DFT results

Task: estimate the r²SCAN+rVV10 result for Mg2Mn2S3Se (space group R3m, rhombohedral) (remark: not the ground state).
Answer: largest spin moment on one atom 4.417 μB